With r²SCAN on HSE06 geometries, we obtain for Al on Hf's site next to interstitial Cu in monoclinic HfO2 (P21/c) (charge +1, spin 1/2, about C1 symmetry, nucleus: O with 1 Cu at 1.90 Å, 1 Al at 2.13 Å and 2 Hf at 2.18 to 2.25 Å, 1.9 Å from the atom with the most spin) a ¹⁷O NQCC of -3.39 MHz and a Voronoi atomic spin population ρ of 0.114 electrons. Calculations on the O vacancy (V(O)) in zircon (ZrSiO4) (charge +1, spin 1/2, about Cs symmetry, nucleus: O with 1 Si at 1.61 Å and 2 Zr at 2.15 to 2.30 Å, 1.61 Å from the atom with the most spin, mean of 2 alike) with r²SCAN on HSE06 geometries (remark: this charge is never the stable one) yield a ¹⁷O NQCC of -2.91 MHz and a Voronoi atomic spin population ρ of 0.054 electrons. Calculations on Hf substituting for Ga paired with Li substituting for Ga (Hf(Ga)–Li(Ga)) in β-gallium oxide (charge 0, spin 1/2, on the Ga site with 6 O at a mean 2.00 Å and the Ga site with 6 O at a mean 2.00 Å, about C1 symmetry, nucleus: O with 3 Ga at 1.84 to 1.96 Å, 2.99 Å from the atom with the most spin) with r²SCAN on HSE06 geometries yield a ¹⁷O NQCC of 4.28 MHz and a Voronoi atomic spin population ρ of 0.041 electrons. With r²SCAN on HSE06 geometries, we obtain for a Si-on-Hf antisite paired with a Si-on-Hf antisite (Si(Hf)–Si(Hf)) in hafnium silicate (I4_1/amd, No. 141) (charge -1, spin 1/2, about C1 symmetry, nucleus: O with 2 Si at 1.66 to 1.67 Å and 1 Hf at 2.31 Å, 1.67 Å from the atom with the most spin) (remark: this charge is never the stable one) a ¹⁷O NQCC of -4.66 MHz and a Voronoi atomic spin population ρ of 0.036 electrons. With r²SCAN on HSE06 geometries, we obtain for Nb on Zr's site next to interstitial F in monoclinic ZrO2 (P21/c) (charge -2, spin 1, about C1 symmetry, nucleus: O with 3 Zr at 2.15 to 2.26 Å and 1 Nb at 2.18 Å, 2.18 Å from the atom with the most spin) a ¹⁷O NQCC of 1.00 MHz and a Voronoi atomic spin population ρ of 0.064 electrons. With r²SCAN on HSE06 geometries, we obtain for S substituting for O (S(O)) in magnesium oxide (Fm-3m, No. 225) (charge +3, spin 1/2, about C1 symmetry, nucleus: O with 6 Mg at 2.09 to 2.18 Å, 3.14 Å from the atom with the most spin) (remark: this charge is never the stable one) a ¹⁷O NQCC of 1.07 MHz and a Voronoi atomic spin population ρ of 0.024 electrons. With r²SCAN on HSE06 geometries, we obtain for Al substituting for Hf paired with La substituting for Hf (Al(Hf)–La(Hf)) in ordered Hf0.5Zr0.5O2 (Pc, No. 7) (polar orthorhombic phase, Hf and Zr in alternate (001) planes, charge -1, spin 1/2, about C1 symmetry, nucleus: O with 1 Al at 1.88 Å, 1 Zr at 2.28 Å and 1 La at 2.60 Å, with the most spin) (remark: this charge is never the stable one) a ¹⁷O NQCC of -9.03 MHz and a Voronoi atomic spin population ρ of 0.584 electrons. With r²SCAN on HSE06 geometries, we obtain for Ga substituting for Ge paired with Si substituting for Ge (Ga(Ge)–Si(Ge)) in argutite (germanium dioxide) (charge 0, spin 1/2, about Cs symmetry, nucleus: O with 1 Si at 1.84 Å, 1 Ge at 2.05 Å and 1 Ga at 2.08 Å, with the most spin) a ¹⁷O NQCC of -4.12 MHz and a Voronoi atomic spin population ρ of 0.490 electrons. Calculations on Ge substituting for Al paired with Zn substituting for Al (Ge(Al)–Zn(Al)) in alpha-alumina (charge +1, spin 1/2, about C1 symmetry, nucleus: O with 4 Al at 1.86 to 1.98 Å, 4.62 Å from the atom with the most spin) with r²SCAN on HSE06 geometries yield a ¹⁷O NQCC of 1.77 MHz and a Voronoi atomic spin population ρ of 0.035 electrons. With r²SCAN on HSE06 geometries, we obtain for S on O's site next to S on O's site in α-quartz SiO2 (P3221) (charge +1, spin 1/2, about C2 symmetry, nucleus: O with 2 Si at 1.59 to 1.63 Å, 3.17 Å from the atom with the most spin, mean of 2 alike) a ¹⁷O NQCC of -5.17 MHz and a Voronoi atomic spin population ρ of 0.005 electrons. With r²SCAN on HSE06 geometries, we obtain for Bi substituting for Zn (Bi(Zn)) in wurtzite zinc oxide (P6_3mc, No. 186) (charge +2, spin 1/2, about C3v symmetry, nucleus: O with 3 Zn at 2.06 to 2.07 Å and 1 Bi at 2.11 Å, 3.38 Å from the atom with the most spin) a ¹⁷O NQCC of -3.78 MHz and a Voronoi atomic spin population ρ of 0.147 electrons.